Simulation summary

NbPdGa (I4mm, #107), (110) slab, slab thickness = 12.3 Å by hybrid DFT (HSE06) (remark: doubtful: it includes the strain energy of another functional's geometry) -> surface energy γ 1.90 J/m^2
CaTi₂N₃ (Immm, #71), (010) slab, slab thickness = 6.2 Å by DFT (r2SCAN) -> surface energy γ 1.33 J/m^2
δ-TiH₂ (Fm-3m, #225), (111) slab, slab thickness = 7.6 Å by DFT (PBEsol) -> surface energy γ 1.53 J/m^2
Cu8Al3 (C2/m), (100) surface, 4.0 Å film by PET-OMat-S (machine-learned potential) -> surface energy γ 1.68 J/m^2
NaAlH₄ (I4₁/a, #88), (101) slab, slab thickness = 9.0 Å by PET-OMAD-S (machine-learned potential) -> surface energy γ 0.26 J/m^2
NiAlP (F-43m, #216), (110) slab, slab thickness = 3.8 Å by DFT-LDA (remark: doubtful: it includes the strain energy of another functional's geometry) -> surface energy γ 1.53 J/m^2
MgRhSb (F-43m, #216), (110) slab, slab thickness = 8.7 Å by PET-OMat-S (machine-learned potential) -> surface energy γ 0.88 J/m^2
InAl₂AsSb₂ (Imm2, #44), (010) slab, slab thickness = 12.9 Å by WC -> surface energy γ 0.64 J/m^2
V₅W₂Cr (I4/mmm, #139), (100) slab, slab thickness = 4.2 Å by MACE-MPA-0 (machine-learned potential) -> surface energy γ 2.54 J/m^2
TiPdAu (I4mm, #107), (100) slab, slab thickness = 8.3 Å by hybrid DFT (HSE06) (remark: doubtful: it includes the strain energy of another functional's geometry) -> surface energy γ 2.24 J/m^2
ZrMo₂SiC₄ (P3m1, #156), (11-20) slab, slab thickness = 3.4 Å by DFT (r2SCAN) -> surface energy γ 1.96 J/m^2
Y₄Sc₃ (I4/mmm, #139), (100) slab, slab thickness = 8.5 Å by hybrid DFT (HSE06) (remark: doubtful: it includes the strain energy of another functional's geometry) -> surface energy γ 1.05 J/m^2
NaCaClBr₂ (Cmcm, #63), (100) slab, slab thickness = 8.2 Å by DFT (PBEsol) -> surface energy γ 0.36 J/m^2
KBr₃ (P-1, #2), (001) slab, slab thickness = 21.0 Å by WC (remark: doubtful: it includes the strain energy of another functional's geometry) -> surface energy γ 0.13 J/m^2
W₂Fe₃Si (P6₃/mmc, #194), (10-10) slab, slab thickness = 12.2 Å by MACE-MPA-0 (machine-learned potential) -> surface energy γ 3.07 J/m^2
In₂S (P31m, #157), (10-10) slab, slab thickness = 22.8 Å by hybrid DFT (HSE06) (remark: doubtful: it includes the strain energy of another functional's geometry) -> surface energy γ 0.25 J/m^2
MgSc₂Pd₃ (P-3m1, #164), (10-10) slab, slab thickness = 4.0 Å by WC (remark: doubtful: it includes the strain energy of another functional's geometry) -> surface energy γ 1.59 J/m^2
IrSbP (P21/c), (010) surface, 9.3 Å film by DFT-LDA (remark: doubtful: it includes the strain energy of another functional's geometry) -> surface energy γ 1.72 J/m^2
Pd₅Zn₂Si (Pbam, #55), (100) slab, slab thickness = 10.7 Å by PET-OMAD-S (machine-learned potential) -> surface energy γ 1.56 J/m^2
AgCuSnTe3 (P21/m), (010) surface, 8.6 Å film by DFT (r2SCAN) (remark: doubtful: it includes the strain energy of another functional's geometry) -> surface energy γ 0.27 J/m^2
FePd₂Cu (P4/mmm, #123), (110) slab, slab thickness = 5.8 Å by SevenNet-0 (machine-learned potential) -> surface energy γ 1.31 J/m^2
Rb₂PtTe₂ (Immm, #71), (100) slab, slab thickness = 10.0 Å by DFT-LDA (remark: doubtful: it includes the strain energy of another functional's geometry) -> surface energy γ 0.77 J/m^2
TaRh₂Al (P4/mmm, #123), (110) slab, slab thickness = 6.1 Å by r²SCAN+SOC -> surface energy γ 2.55 J/m^2
Ca₂Ag (I4/mcm, #140), (100) slab, slab thickness = 14.8 Å by DFT-LDA (remark: doubtful: it includes the strain energy of another functional's geometry) -> surface energy γ 0.99 J/m^2